Computed values

* Si(110)/SiO2 system, Si dangling bond (backed by three Si, a centre of the Pb family) near the interface, 0.8 Å from interface 2 on the Si side: HISS (remark: one site in one model; shallow levels aren't counted) equilibrium charge state at EF = E_VBM of Si 1 e, equilibrium defect charge for the Fermi level at EC of Si 0.00 e
* Si dangling bond back-bonded to three Si atoms near the interface of a Si(001)/SiO2/HfO2 stack, 0.6 Å deep in Si, interface 1, top SiO2/Si(001) interface: HISS (remark: one site in one model; shallow levels aren't counted) equilibrium charge state at EF = E_VBM of Si 1 e, equilibrium defect charge for the Fermi level at EC of Si -1 e